- reaction Co(CH3C(O)CHC(CH2)O)(acac)2* → Co(acac)2* + CH3C(O)CHC(CH2)O* on Co/Si-terminated CoSi(100), acac: acetylacetonate: rev-vdW-DF2 (remark: the barrier may be too low, as DFT didn't follow the whole path; the barrier may be far too high, as the path may not begin at the reactant's lowest pose) d_TS(Co-O), breaking bond 2.81 Å, ν_imag of the transition state (magnitude, slab frozen) 37 1/cm, Q_ads^TS (Bader, net) -1.98 e, ΔZPE‡ (forward) -0.11 eV